{"compound": "ordered Si₀.₃Ge₀.₇", "space_group": "R3m", "system": "+2% biaxial strain in the (0001) plane, other dimensions held", "method": "r²SCAN", "elastic strain energy [meV/atom]": 10.76, "average in-plane normal stress (+ tensile, − compressive) [GPa]": 3.746}
{"compound": "LaSc₅O₉", "space_group": "Cm", "system": "-0.8% uniaxial strain along [010]", "method": "r²SCAN", "elastic strain energy [meV/atom]": 0.538, "applied uniaxial stress (σ > 0 for tension) [GPa]": -1.804}
{"compound": "Al₈P₄As₃Sb", "space_group": "P3m1", "system": "-2.25% uniaxial strain along [11-20], other dimensions held", "method": "r²SCAN", "elastic strain energy [meV/atom]": 5.301, "applied uniaxial stress (σ > 0 for tension) [GPa]": -3.425}
{"compound": "4H-SnS₂", "system": "+4.5% biaxial strain in the (0001) plane, other dimensions held", "method": "LDA", "elastic strain energy [meV/atom]": 41.61, "average in-plane normal stress (+ tensile, − compressive) [GPa]": 6.149}
{"compound": "B₃P₂Sb", "space_group": "P3m1", "system": "+1% biaxial strain in the (0001) plane, other dimensions held", "method": "PET-OMat-S (machine-learned potential)", "elastic strain energy [meV/atom]": 2.835, "average in-plane normal stress (+ tensile, − compressive) [GPa]": 3.208}
{"compound": "InBN₂", "space_group": "P-4m2", "system": "+3% uniaxial strain along [001]", "method": "PBEsol", "elastic strain energy [meV/atom]": 9.057, "applied uniaxial stress (σ > 0 for tension) [GPa]": 10.22}
{"compound": "orthorhombic InVO₄", "system": "-0.8% uniaxial strain along [100]", "method": "PBEsol", "elastic strain energy [meV/atom]": 0.383, "applied uniaxial stress (σ > 0 for tension) [GPa]": -1.125}
{"compound": "BaMg₂O₃", "space_group": "Immm", "system": "-2.25% biaxial strain in the (010) plane", "method": "PBEsol", "elastic strain energy [meV/atom]": 9.247, "average in-plane normal stress (+ tensile, − compressive) [GPa]": -5.170}
{"compound": "MgHg₂ZnTe₄", "space_group": "P3m1", "system": "+2.25% shear strain between [11-20] and [0001]", "method": "PBEsol", "elastic strain energy [meV/atom]": 0.585, "shear stress [GPa]": 0.257}
{"compound": "LiScC", "space_group": "F-43m", "system": "+2% uniaxial strain along [111]", "method": "LDA", "elastic strain energy [meV/atom]": 1.874, "applied uniaxial stress (σ > 0 for tension) [GPa]": 2.575}
{"compound": "anatase (TiO₂)", "system": "+4.5% shear strain between [001] and [100]", "method": "GFN1-xTB (tight binding)", "elastic strain energy [meV/atom]": 2.744, "shear stress [GPa]": 2.034}
{"compound": "SiP", "space_group": "P-3m1", "system": "-1% biaxial strain in the (0001) plane", "method": "r²SCAN+rVV10", "elastic strain energy [meV/atom]": 2.808, "average in-plane normal stress (+ tensile, − compressive) [GPa]": -2.157}